| crystal | space group | theory | effective mass of electrons [m_0] |
|---|---|---|---|
| tetragonal LiLaBiH | No. 129 | r²SCAN | 0.48 |
| rhombohedral Zr₆CBr₁₂ | No. 148 | r2SCAN+rVV10 | 2.40 |
| tetragonal C₁₂H₁₀Br₂Te | No. 80 | r2SCAN+rVV10 | 2.80 |
| orthorhombic CaPdPt₂O₆ | No. 65 | r²SCAN | 2.50 |
| triclinic C₂₆H₂₄CoN₁₀O₄S₄ | No. 2 | r2SCAN+rVV10 | 11.00 |
| monoclinic Li₃Dy₂ErSe₆ | No. 12 | r²SCAN | 0.44 |
| tetragonal K₂MnGeSe₄ | No. 121 | r2SCAN+rVV10 | 0.72 |
| monoclinic Cs₂NpBr₄F₂ | No. 12 | r2SCAN+rVV10 | 10.00 |
| monoclinic NiP₂Se₆ | No. 5 | r2SCAN+rVV10 | 1.20 |
| monoclinic Y₄MgS₇ | No. 8 | r²SCAN | 0.64 |
| Ba2UAs3 | C2/m | r2SCAN+rVV10 | 3.80 |
| orthorhombic C₁₂H₁₂DyNaO₁₂ | No. 20 | r2SCAN+rVV10 | 3.50 |
| cubic Tl₂NiInF₆ | No. 225 | r2SCAN+U | 1.30 |
| triclinic Fe₄O₅F₃ | No. 1 | r2SCAN+U | 1.80 |
| monoclinic Rb₂B₂Se₇ | No. 15 | r2SCAN+rVV10 | 0.76 |
| hexagonal Sr₃(BO₃)P | No. 194 | r²SCAN | 0.38 |
| half-Heusler ScNiBi | No. 216 | r²SCAN | 0.73 |
| monoclinic PaO(OH)Se | No. 11 | r²SCAN | 8.60 |
| orthorhombic C₇H₁₆N₂O₉ | No. 18 | r2SCAN+rVV10 | 7.70 |
| Li4IBr2Cl | Pmn21 | r2SCAN+rVV10 | 0.42 |
| orthorhombic LiTlPdO₄ | No. 74 | r²SCAN | 0.73 |
| Sr4BiS2 | Cmcm | r2SCAN+rVV10 | 0.38 |
| vlasovite (Na₂ZrSi₄O₁₁) | No. 15 | r²SCAN | 0.66 |
| tetragonal YbBi₂O₄Cl | No. 123 | r²SCAN | 33.00 |
| triclinic C₄H₁₂F₆N₁₀Si | No. 2 | r2SCAN+rVV10 | 3.00 |
| orthorhombic ScCrO₂Br₂ | No. 25 | r2SCAN+U+rVV10 | 1.50 |
| trigonal RaIr₂O₆ | No. 162 | r²SCAN | 0.99 |
| LiTl2CuS2 | Ibam | r2SCAN+rVV10 | 0.32 |
| monoclinic CsHIF | No. 8 | r2SCAN+rVV10 | 0.38 |
| orthorhombic BaCaMgTe₃ | No. 63 | r2SCAN+rVV10 | 0.44 |
| tetragonal Li₂SrGeS₄ | No. 121 | r²SCAN | 0.46 |
| hexagonal potassium plumbate | No. 193 | r²SCAN | 0.42 |